Simulation summary

crystal  symmetry  method  result
BiSbI$_4$Cl$_2$  Cm, no. 8  r2SCAN+D4  density 4.67 g/cm³; energy above competing phases 43 meV/atom
BiYBa$_2$O$_6$  R$\bar{3}$, no. 148  r²SCAN  density 7.00 g/cm³; energy above competing phases -92 meV/atom; cohesive energy 5.43 eV/atom
NpLa$_3$O$_8$  Cmc2$_1$, no. 36  r²SCAN  density 7.29 g/cm³; cohesive energy 6.66 eV/atom
RaPbHf2S6  R3  r2SCAN+rVV10  density 6.69 g/cm³; energy above competing phases 46 meV/atom; cohesive energy 5.37 eV/atom
GaIr$_2$Ge  P2$_1$/m, no. 11  GGA-PBEsol  density 14.75 g/cm³; states at Fermi level 0.27 per eV per atom
In(NH3)2F3  C2/m  r2SCAN+rVV10  density 3.10 g/cm³; energy above competing phases -8 meV/atom; cohesive energy 3.68 eV/atom
Zn$_{12}$Y  I4/mmm, no. 139  GGA-PBE  density 7.09 g/cm³; energy above competing phases -6 meV/atom; cohesive energy 1.53 eV/atom; states at Fermi level 0.20 per eV per atom
AlY$_2$Si$_2$  Immm, no. 71  r²SCAN  density 4.26 g/cm³; energy above competing phases -13 meV/atom; states at Fermi level 0.45 per eV per atom
TaNaO$_2$F$_2$  Pnc2, no. 30  r²SCAN  density 5.80 g/cm³; cohesive energy 5.92 eV/atom
In$_2$SrP$_2$  P6$_3$/mmc, no. 194  r²SCAN  density 4.77 g/cm³; energy above competing phases -72 meV/atom; cohesive energy 3.46 eV/atom
GaNaSi$_2$N$_4$  I$\bar{4}$, no. 82  r2SCAN+rVV10  density 4.04 g/cm³; energy above competing phases 159 meV/atom; cohesive energy 5.10 eV/atom
Ti$_4$CO$_2$N  R$\bar{3}$m, no. 166  r²SCAN  density 5.26 g/cm³; energy above competing phases 23 meV/atom; cohesive energy 6.75 eV/atom; states at Fermi level 0.46 per eV per atom